aluminum nitride (AlN) [#186], wurtzite, uniaxial tension along [10-10], all other stress components relaxed / RPBE / true stress at 1% tensile strain: 3.12 GPa / true stress at 2.5% tensile strain: 7.75 GPa / true stress at 5% tensile strain: 15.2 GPa / true stress at 7.5% tensile strain: 22.2 GPa / true stress at 10% tensile strain: 28.4 GPa / true stress at 12.5% tensile strain: 33.8 GPa